DFT results

DFT-PBEsol predicts that a neutral Mo vacancy in TaMo2CN2 (space group P-6m2) (24-atom cell, from the pure elements) has a formation energy of 3.71 eV.
DFT (r2SCAN) gives the neutral In vacancy (VIn) (next to 12 Cu, 3 Hf and 1 In) in In3Cu8Hf (space group P1) (36-atom host supercell, chemical potentials taken from the elemental phases) a formation energy of 1.32 eV.
hybrid DFT (HSE06) predicts that a neutral Ti vacancy in TiNb2Ru4Al (space group R-3m) (32-atom cell, from the pure elements) (remark: doubtful: it includes the strain energy of another functional's geometry) has a formation energy of 2.44 eV.
GAM gives the neutral Pt vacancy (Vac_Pt) in PtVNb6 (space group I4/mmm) (32-atom host supercell, chemical potentials taken from the elemental phases) (remark: doubtful: it includes the strain energy of another functional's geometry) a formation energy of 4.84 eV.
DFT-PBEsol predicts that the neutral C vacancy (Vac_C) (next to 3 Hf and 3 Ta) in VTa3Hf2C6 (space group C2/m) (36-atom host supercell, chemical potentials taken from the elemental phases) has a formation energy of 0.76 eV.
vdW-DF gives the neutral P vacancy (VP) (site 2 of 2) in Al4NP2As (space group Pmm2) (32-atom host supercell, chemical potentials taken from the elemental phases) (remark: doubtful: it includes the strain energy of another functional's geometry) a formation energy of 3.10 eV.
GAM gives a neutral S-on-Se antisite in Zn3S2Se (space group I-4m2) (30-atom cell, from the pure elements) a formation energy of -0.29 eV.
DFT (r2SCAN) gives a neutral Cu interstitial in LaPO4 (space group P6222) (36-atom cell, from the pure elements) a formation energy of 3.27 eV.
TPSS gives a neutral Ge vacancy in Mg2GeO4 (space group Fddd) (28-atom cell, from the pure elements) (remark: doubtful: it includes the strain energy of another functional's geometry) a formation energy of 10.60 eV.
DFT (LDA) gives the neutral Sb vacancy (VSb) (next to 3 B) in InB4Sb5 (space group Cm) (30-atom host supercell, chemical potentials taken from the elemental phases) (remark: doubtful: it includes the strain energy of another functional's geometry) a formation energy of 0.64 eV.
DFT (r2SCAN) gives a neutral Se antisite on the Sn site (SeSn) (next to 4 Se) in SnZrSe2S2 (space group P-4) (24-atom host supercell, chemical potentials taken from the elemental phases) a formation energy of 2.64 eV.
DFT-PBEsol gives the neutral Sc vacancy (VSc) in Mn4TiSc (space group F-43m) (24-atom host supercell, chemical potentials taken from the elemental phases) a formation energy of 3.95 eV.